Formula	System	Functional	Remark	Result
Ta(CH3O)4(NH)(ads) on nitrogen-terminated ε-TaN(10-11)	-	RPBE//rev-vdW-DF2	the same calculation in rev-vdW-DF2 missed its lab check	formation energy referenced to solid Ta and gas-phase CH4, H2O, NH3 and H2 0.29 eV
N substituting for O near the a-Al2O3/a-InGa3Zn2O8 interface	0.2 Å into the amorphous InGa3Zn2O8 from interface 1, at a site bonded to 1 Al + 1 Ga + 1 Zn, Fermi level at the VBM of amorphous InGa3Zn2O8, against N2 molecules and O2 molecules	HSE06	one site in one model; a nearby site is lower; a lower state of another sort isn't counted; includes a wider rearrangement of the stack; not converged with the cell's size; not checked against measurements	formation energy (q = +3) -1.68 eV
Ir(cyclo[CH2CH2CHCHCH2CHCHCH])(EtCp) adsorbed on Ir(100)	-	optB88-vdW//rev-vdW-DF2	the same calculation in rev-vdW-DF2 missed its lab check; an adsorbate's ring lies on the surface, and has nearly left its metal	formation energy (reference species: Ir(s), CH4(g), H2(g)) 11.26 eV
N_O centre near the interface of Al2O3-capped GaN(0001)	1.8 Å into the amorphous Al2O3 from interface 2, the N face, (000-1), of GaN against Al2O3, at a site bonded to 3 Al, Fermi level at the VBM of GaN, against N2 molecules and O2 molecules	HISS	one site in one model; includes a wider rearrangement of the stack; not checked against measurements	formation energy (q = +3) 3.62 eV; formation energy (q = +2) 3.45 eV